NiSi2 (space group Fm-3m), randomly placed Si atoms on Ni sites, 2.9 per 100 lattice sites, or 9% of the Ni sites | DFT-PBEsol | DOS at EF: 0.32 states/(eV atom)
TaN (tantalum nitride) (space group P-6m2, #187), randomly placed O atoms on N sites, 2.9 per 100 lattice sites, or 6% of the N sites | DFT-PBEsol | DOS at EF: 0.065 states/(eV atom)
MoP (molybdenum phosphide) (space group P-6m2, #187), free-standing 2.39 nm thick (0001) film, 15 atomic layers, both faces Mo-terminated | DFT-r2SCAN | DOS at EF: 0.485 states/(eV atom)
TiSi2 (titanium silicide) (space group Fddd, #70), randomly placed Ti vacancies, 6.2 per 100 lattice sites, or 19% of the Ti sites | DFT-PBEsol | DOS at EF: 0.43 states/(eV atom)
Cu (space group Fm-3m), free-standing 0.25 nm thick (110) film, 2 atomic layers | RPBE on rescaled r2SCAN geometries | DOS at EF: 0.409 states/(eV atom)
CoSi2 (cobalt silicide) (space group Fm-3m, #225), randomly placed interstitial O atoms, 12.1 per 100 lattice sites | DFT-PBEsol | DOS at EF: 0.27 states/(eV atom)
RuAl intermetallic (space group Pm-3m, #221), free-standing 0.78 nm thick (111) film, 9 atomic layers, both faces Al-terminated, with 6.5 O atoms/nm² adsorbed in an ordered layer on the top face | DFT-r2SCAN | electronic density of states D(EF) per atom of the conducting material: 0.471 states/(eV atom)
HfN (hafnium nitride) (space group Fm-3m, #225), randomly placed N vacancies, 2.9 per 100 lattice sites, or 6% of the N sites | DFT-PBEsol | DOS at EF: 0.32 states/(eV atom)
Al3Sc intermetallic (space group Pm-3m, #221), randomly placed Sc atoms on Al sites, 2.9 per 100 lattice sites, or 4% of the Al sites | DFT-PBEsol | DOS at EF: 0.41 states/(eV atom)
Mo (space group Im-3m, #229), free-standing 0.67 nm thick (110) film, 3 atomic layers, with 7.1 N atoms/nm² adsorbed in an ordered layer on the top face | PBEsol on rescaled r2SCAN geometries | electronic density of states D(EF) per atom of the conducting material: 0.755 states/(eV atom)
IrAl intermetallic (space group Pm-3m, #221), free-standing 0.83 nm diameter [100] nanowire, 12 atoms per repeat, as Al6Ir6 | RPBE on rescaled r2SCAN geometries | DOS at EF: 0.421 states/(eV atom)
MoSi2 (molybdenum silicide) (space group I4/mmm, #139), free-standing 0.59 nm thick (101) film, 6 atomic layers, both faces Si-terminated and cut 0.99 Å above the next Mo layer | DFT-r2SCAN | DOS at EF: 0.449 states/(eV atom)
TiSi (titanium silicide) (space group Pnma, #62), randomly placed Si atoms on Ti sites, 3.1 per 100 lattice sites, or 6% of the Ti sites | LDA on PBEsol geometries | DOS at EF: 0.41 states/(eV atom)
Rh (space group Fm-3m, #225), free-standing 1.14 nm thick (100) film, 6 atomic layers, with 6.9 N atoms/nm² adsorbed in an ordered layer on the top face | RPBE on rescaled r2SCAN geometries | electronic density of states D(EF) per atom of the conducting material: 1.81 states/(eV atom)
a-Rh65C35, melt-quenched | r2SCAN on PBEsol geometries (remark: some light atoms bonded to each other; a learned potential made the glass) | DOS at EF: 0.63 states/(eV atom)
Rh2Si (space group Pnma), randomly placed Rh atoms on Si sites, 6.2 per 100 lattice sites, or 19% of the Si sites | LDA on PBEsol geometries (remark: the perfect host distorts too) | DOS at EF: 0.98 states/(eV atom)
Au (space group Fm-3m), free-standing 1.52 nm diameter [110] nanowire, 30 atoms per repeat | DFT-r2SCAN | DOS at EF: 0.291 states/(eV atom)
PtAl intermetallic (space group P2_13, #198), free-standing 0.84 nm thick (111) film, 12 atomic layers, unlike faces with the top one Pt-terminated and cut 0.87 Å above the next Al layer | PBEsol + non-self-consistent spin-orbit coupling on rescaled r2SCAN geometries | DOS at EF: 0.345 states/(eV atom)
Ir (space group Fm-3m, #225), free-standing 0.77 nm thick (100) film, 4 atomic layers, with 6.7 H atoms/nm² adsorbed in an ordered layer on the top face | PBEsol + non-self-consistent spin-orbit coupling on rescaled r2SCAN geometries | electronic density of states D(EF) per atom of the conducting material: 1.27 states/(eV atom)
NiAl intermetallic (space group Pm-3m, #221), antisite disorder, long-range order parameter 0.51, where 1 is ordered and 0 random | r2SCAN on PBEsol geometries (remark: a cell changed shape, which a film might not allow) | DOS at EF: 0.43 states/(eV atom) | excess energy per atom over the defect-free crystal: 0.240 eV atom⁻¹
Ag (space group Fm-3m), free-standing 4.03 nm thick (111) film, 17 atomic layers | DFT-r2SCAN | DOS at EF: 0.267 states/(eV atom)
PdAl intermetallic (space group P2_13, #198), randomly placed Al vacancies, 6.2 per 100 lattice sites, or 12% of the Al sites | LDA on PBEsol geometries | DOS at EF: 0.37 states/(eV atom)
WSi2 (tungsten silicide) (space group I4/mmm, #139), randomly placed Ge atoms on Si sites, 12.2 per 100 lattice sites, or 18% of the Si sites | r2SCAN on PBEsol geometries | DOS at EF: 0.085 states/(eV atom)
Pd2Si (space group P-62m), randomly placed Si vacancies, 5.8 per 100 lattice sites, or 17% of the Si sites | r2SCAN on PBEsol geometries (remark: many defects may have changed form on relaxing; a cell changed shape, which a film might not allow) | DOS at EF: 0.33 states/(eV atom)
Al3V intermetallic (space group I4/mmm, #139), randomly placed V vacancies, D022 structure, 6.2 per 100 lattice sites, or 25% of the V sites | r2SCAN on PBEsol geometries | DOS at EF: 0.30 states/(eV atom)
Al (space group Fm-3m, #225), free-standing 0.8 nm thick (100) film, 4 atomic layers | PBEsol on rescaled r2SCAN geometries | DOS at EF: 0.427 states/(eV atom)
TaP (space group I41md), free-standing 1.71 nm thick (001) film, 12 atomic layers, unlike faces with the top one Ta-terminated | PBEsol on rescaled r2SCAN geometries (remark: functionals differ widely on its moments) | DOS at EF: 0.480 states/(eV atom)
WC (tungsten carbide) (space group P-6m2, #187), free-standing 0.97 nm diameter [10-10] nanowire, 36 atoms per repeat, as W18C18 | PBEsol on rescaled r2SCAN geometries (remark: a slightly lower magnetic state may exist) | DOS at EF: 0.508 states/(eV atom)
NbP (niobium phosphide) (space group I4_1md, #109), free-standing 1.09 nm thick (112) film, 10 atomic layers, unlike faces with the top one Nb-terminated | PBEsol on rescaled r2SCAN geometries (remark: functionals differ widely on its moments) | DOS at EF: 0.421 states/(eV atom)
Ru (space group P6_3/mmc, #194), free-standing 0.7 nm thick (10-10) film, 6 atomic layers, both faces Ru-terminated and cut 0.78 Å above the next layer, with 8.7 F atoms/nm² adsorbed in an ordered layer on the top face | PBEsol on rescaled r2SCAN geometries (remark: functionals differ widely on its moments) | electronic density of states D(EF) per atom of the conducting material: 1.40 states/(eV atom)
TiN (titanium nitride) (space group Fm-3m, #225), free-standing 0.64 nm thick (100) film, 3 atomic layers, with 5.6 O atoms/nm² adsorbed in an ordered layer on the top face | PBEsol on rescaled r2SCAN geometries (remark: partly reconstructed from the ideal cut) | electronic density of states D(EF) per atom of the conducting material: 0.347 states/(eV atom)
a-Ir80P20, melt-quenched | r2SCAN on PBEsol geometries (remark: a learned potential made the glass) | DOS at EF: 0.76 states/(eV atom)